ordered Hf₀.₂₅Zr₀.₂₅Ti₀.₅TaGe in #38, at p = 4 GPa / r²SCAN+SOC / volume per atom: 17 Å^3/atom
Ga₂VTi₃N₂ in #156 / DFT-r2SCAN / volume per atom: 13 Å^3/atom